First-principles data

α-cristobalite SiO2(101) with 4.9 single silanols per nm², band of the Si-O stretch of OH bonded to Si (mixed with the bend of OH bonded to Si; motion of the slab's own bonds; the lower in wavenumber of 2 such; one mode per cell) at the reacting site after the step Hf-O-H* + ZrCl4 → Hf-O-ZrCl3* + HCl (earlier: HfCl4 binds at O-H and loses Cl as HCl, then H2O replaces the grafted group's Cl with OH, releasing HCl (three times)), 1.6 nm² cell by DFT (PBEsol) (remark: not checked against measurements; the product may have lower forms) -> infrared intensity (per cell, field normal to the surface) 64 km/mol